Simulation summary

W2CoIrNi2Si6 (space group Fmm2) by DFT-HSE06 => average DOS within approximately ±0.4 eV of the Fermi level 0.407 states/eV per atom, mixing energy relative to WCoNiSi$_{3}$ and WIrNiSi$_{3}$ in the Pmm2 structure 3.201 meV atom⁻¹
Ti$_{2}$GaC (space group #160) by DFT-PBEsol (remark: without LO-TO splitting) => highest optical phonon frequency at Γ 669 cm-1
MgRhSi (space group #189) by DFT-r2SCAN => volume per atom 15.1 Å3/atom
InAl3Sb4 (space group Pmm2), -1.6% uniaxial strain along [100] by vdW-DF2 => E(ε) − E(0) 1.787 meV atom⁻¹, σ (uniaxial, tension positive) -1.044 GPa
PbSn (space group Pmma) by DFT (LDA) => average DOS within approximately ±0.2 eV of the Fermi level 0.211 states/eV per atom, average Fermi velocity 6.859 10⁵ m/s
rutile SnO2 (space group P42/mnm), -3.6% biaxial strain in the (100) plane, other dimensions held by DFT-HSE06 (remark: without LO-TO splitting) => highest optical phonon frequency at Γ 854 cm-1 [expt.: unstrained SnO2 (rutile, P42/mnm): highest zone-centre phonon 782 cm⁻¹ (single crystal, B2g)]
barium pyrophosphate (Ba$_{2}$P$_{2}$O$_{7}$) (space group #12) by BEEF-vdW => enthalpy of formation -2.78 eV atom⁻¹
Ge$_{3}$Te$_{4}$ (space group #166) by r²SCAN+rVV10 => enthalpy of formation -0.03 eV atom⁻¹
Au$_{2}$SiSe$_{3}$ (space group #36) by DFT-r2SCAN => electron effective mass m* 0.44 m0
Cu$_{2}$Au$_{2}$SnPbO$_{4}$ (space group #5) by DFT-HSE06 => computed electronic band gap 1.52 eV
In2AlGaSe4 (space group Cm) by DFT (LDA) => directional harmonic mean hole mass ⟨1/m$_{h}$*⟩⁻¹ 0.424 m0
SnPb$_{2}$CGe$_{2}$ (space group #119), applied [001]–[110] shear of +1.8% by DFT-r2SCAN => lowest zone-centre optic mode frequency (negative when imaginary) 39.98 cm-1